Simulation summary

DFT (PBEsol) gives the (11-20) facet of CoAg in P-6m2, #187 (slab thickness = 5.3 Å) a surface energy γ of 1.36 J/m2.
DFT (PBE) predicts that the (100) facet of indium oxide (In2O3) in C2/m, #12 (slab thickness = 19.3 Å) has a surface energy γ of 0.50 J/m2.
SevenNet-l3i5 (machine-learned potential) predicts that the (100) surface of HfZrN in Pmn21 (4.9 Å film) has a surface energy γ of 1.45 J/m2.
DFT (PBE) predicts that the (100) facet of hafnium oxide (HfO2) in P42/nmc, #137 (slab thickness = 5.4 Å) has a surface energy γ of 1.72 J/m2.
revPBE predicts that the (010) facet of tantalum pentoxide (Ta2O5) in Cmmm, #65 (slab thickness = 13.0 Å) (remark: doubtful: it includes the strain energy of another functional's geometry) has a surface energy γ of 0.37 J/m2.
SevenNet-0 (machine-learned potential) gives the (11-20) surface of InAlPSb in P3m1 (4.3 Å film) a surface energy γ of 0.29 J/m2.
r2SCAN meta-GGA predicts that the (110) surface of AlCu in P4/mmm (6.0 Å film) (remark: doubtful: it includes the strain energy of another functional's geometry) has a surface energy γ of 1.32 J/m2.
PET-OMAD-S (machine-learned potential) predicts that the (001) facet of scheelite-type zirconium germanate (slab thickness = 10.7 Å) has a surface energy γ of 1.07 J/m2.
PET-OMat-S (machine-learned potential) gives the (110) surface of TiNi2AuZn2 in P4mm (4.2 Å film) a surface energy γ of 1.33 J/m2.
DFT (PBE) predicts that the (010) facet of NbW2 in Cmmm, #65 (slab thickness = 9.1 Å) has a surface energy γ of 2.88 J/m2.
DFT (PBEsol) gives the (110) surface of Cs2NaScI6 in Fm-3m (12.6 Å film) a surface energy γ of 0.13 J/m2.
DFT (PBEsol) gives the (11-20) facet of MgZn2O3 in P3m1, #156 (slab thickness = 6.5 Å) a surface energy γ of 1.15 J/m2.
PET-OMat-S (machine-learned potential) predicts that the (11-20) surface of In2GaAs2Sb in P3m1 (6.5 Å film) has a surface energy γ of 0.38 J/m2.
DFT-LDA predicts that the (001) facet of fcc zirconium (slab thickness = 6.8 Å) (remark: doubtful: it includes the strain energy of another functional's geometry) has a surface energy γ of 1.63 J/m2. Experiment gives Zr (α (hcp), P63/mmc) a mean surface energy of 1.9 J/m².
PBE+D3(BJ) gives the (10-10) facet of zincite (zinc oxide) (slab thickness = 8.4 Å) (remark: doubtful: it includes the strain energy of another functional's geometry) a surface energy γ of 1.18 J/m2.
DFT-LDA gives the (110) facet of MoSi2-type Cr2Al (slab thickness = 8.3 Å) (remark: doubtful: it includes the strain energy of another functional's geometry) a surface energy γ of 2.65 J/m2.
DFT (PBEsol) predicts that the (010) facet of β-zirconium monosilicide (slab thickness = 4.9 Å) has a surface energy γ of 1.96 J/m2.
DFT (PBE) gives the (100) facet of alpha-rubidium tetrafluoroaluminate in P4/mbm, #127 (slab thickness = 7.8 Å) a surface energy γ of 0.36 J/m2.
PET-MAD-S 1.6 (machine-learned potential) predicts that the (100) facet of IrCu2Al3 in Cmmm, #65 (slab thickness = 4.2 Å) has a surface energy γ of 1.47 J/m2.
revPBE predicts that the (100) surface of Al3PAs2 in I-4m2 (8.0 Å film) (remark: doubtful: it includes the strain energy of another functional's geometry) has a surface energy γ of 0.67 J/m2.
MACE-MPA-0 (machine-learned potential) gives the (100) facet of GeSiN2O in P21, #4 (slab thickness = 19.2 Å) a surface energy γ of 1.59 J/m2.
r2SCAN+D3(BJ)-ATM predicts that the (11-20) surface of ZrTaNb2N4 in P3m1 (6.0 Å film) (remark: doubtful: it includes the strain energy of another functional's geometry) has a surface energy γ of 2.89 J/m2.
r2SCAN+SOC predicts that the (11-20) facet of ZrSiC2 in P3m1, #156 (slab thickness = 5.0 Å) (remark: doubtful: it includes the strain energy of another functional's geometry) has a surface energy γ of 1.72 J/m2.
PET-OMat-S (machine-learned potential) predicts that the (11-20) facet of wurtzite boron nitride (slab thickness = 11.5 Å) has a surface energy γ of 2.26 J/m2.